Calculations on TaWAl [Fmm2] with PBEsol yield a compression modulus of 202 GPa.
With r²SCAN, we obtain for hexagonal Pt5 W1 [P6̄2m] (+3% uniaxial deformation along [11̄00]) a strain averaged over the two transverse directions of -1.031 %.
With HSE06, we obtain for hexagonal Cu2 Li2 Se1 Te1 [P6̄m2] a volume of 18.7 Å3/atom.
With r²SCAN, we obtain for WC-type NbN [P-6m2] (-3% biaxial strain in the (10-10) plane, other dimensions held) (remark: doubtful) a total EPC strength λ of 0.101 and an electron mean free path at 300 K of 25.93 nm. When unstrained NbN (phase not stated) is measured, the electron–phonon coupling constant is 0.95 (femtosecond pump-probe reflectivity).
With rev-vdW-DF2, we obtain for rhombohedral Se1 Te2 [R3m] ((0001) plane strained biaxially by -1%) a strain-induced change in total energy of 1.395 meV per atom and an average of the two in-plane principal stresses (tension taken as positive) of -0.725 GPa.
With r2SCAN+D3(BJ), we obtain for MoSi2-type Ti₂Pd [I4/mmm] a density of states N(E) averaged over approximately EF ± 0.2 eV of 0.563 states/eV per atom and a mean Fermi speed of 4.550 10⁵ m/s.
Calculations on anatase HfO₂ [I4₁/amd] with r2SCAN0 yield a calculated minimum direct band gap of 7.583 eV. In the lab, HfO2 (phase not stated) shows a smallest direct gap of 5.9 eV.
With r²SCAN, we obtain for monoclinic Se5 V2 [P2₁/m] a density of states N(E) averaged over approximately EF ± 0.4 eV of 0.369 states/eV per atom, a DOS spin polarization near EF of 45.56 % and a largest local spin magnetic moment μ_spin of 1.412 Bohr magnetons.